First-principles data

Within DD-r2SCAN, an oxygen-site vacancy (V_O) in wurtzite BeO (lowest-energy structure taken separately for each charge) (remark: not checked against measurements) is found to have a relaxation volume (charge +2, Fermi level at the valence band top) of 5.4 Å³, a relaxation volume (charge +2, Fermi level at the conduction band bottom) of 21.7 Å³, a slope of the formation energy with tensile biaxial strain in the (001) plane (charge +2, Fermi level at the valence band top) of -53 meV/% and a slope of the formation energy with tensile strain under uniaxial stress along [100] (charge +2, Fermi level at the valence band top) of -20 meV/%.
Within RPBE + transition-state theory with r2SCAN vibrations, the Al adatom on CuAl(11-1) (C2/m phase, Al-terminated) (reconstructed within the 1×1 surface cell to the lowest energy found, bulk cell angle β = 125°) (remark: the same calculation in r2SCAN missed its lab check on pure metals' adatoms; its lowest form is Al vacancy plus 2 × Al adatom; a lower form of the defect may exist; this form of the face wouldn't be stable in equilibrium; the path runs obliquely to this direction) is found to have a log10 of the defect's own diffusion coefficient in cm²/s at 300 °C (along [1-10]) of -8.8.
CHCHCC* dissociation into CHCC* and CH* on Ru(10-15) was studied in RPBE//rev-vdW-DF2, where its activation barrier from the adsorbed reactant equals 1.05 eV.
The I2 stacking fault on (0001) in Zn (P63/mmc) was studied in RPBE on r2SCAN geometries (remark: not checked against measurements), where its fault energy equals 87.7 mJ/m².
Within r2SCAN, O interstitial in amorphous In-Ga-Zn-O (In:Ga:Zn = 3:2:1) (at a site where it rests at charge 0 as a peroxide ion, with O bonded to Ga at 1.93 Å, In at 2.28 Å, and O bonded to In at 2.25 Å, Fermi level at the conduction band minimum, against ½O2) (remark: a learned potential made the glass; not checked against measurements, and a related check on crystals missed; one site in one model; includes a lasting rearrangement of the glass) is found to have a formation energy (charge 0) of 0.51 eV.
Within PBEsol ΔSCF on r2SCAN+rVV10 geometries, a Cl atom (in ClF2; bonded to 2 F, and to O of the surface) of reacted ClF3 (split into ClF2HO (with OH from the slab, with no bond to the surface) and F (on Si)) on α-cristobalite SiO2(101) with 4.9 single silanols per nm² (coverage 0.61 per nm²) (remark: not checked against measurements; other products may be lower; less sure, as electrons probably drifted into a level that the hole pulls down) is found to have a core-level Cl 2p3/2 binding-energy shift (relative to Cl bonded to 3 F in gaseous ClF3) of -2.36 eV.
Within r2SCAN + transition-state theory with a kT/h prefactor, a regular C-C bond near the interface of SiO2 on the polar faces of 4H-SiC (model 4) (1.1 Å into the 4H-SiC from interface 1, the Si face, (0001), of 4H-SiC against SiO2, total charge +1, reaction: among the atoms of C-H-C, a step that breaks C-H and forms C-C and O-H) (remark: one path at one site in one model; a more direct path may be much lower; not checked against measurements) is found to have a log10 of the zero-point-corrected forward rate per second (at 125 °C) of -5.6 and a log10 of the zero-point-corrected forward rate per second (at 400 °C) of 2.2.
An O atom (bonded to C, and to 2 Mo of the surface) of intact adsorbed acetic acid on p(2×1)-O/Mo(110) (0.5 ML, threefold hollow) (adsorbed at a surface density of 0.89 × 10¹⁴ per cm²) was studied in RPBE ΔSCF on r2SCAN+rVV10 geometries (remark: not checked against measurements), where its core-level O 1s binding-energy shift (relative to O bonded to C in gaseous AcOH, after adding the adsorbate-free surface's work function) equals -0.38 eV.